Calculated properties

orthorhombic barium bromide was studied in r²SCAN, where its heat of formation equals -2.53 eV/atom. As measured, it has a formation enthalpy of -755 kJ/mol (298 K).

Within revPBE+D3, antifluorite diberyllium boride is found to have an incompressibility of 161 GPa. When it is measured, the bulk modulus is 126 GPa (ceramic, ultrasonic velocity).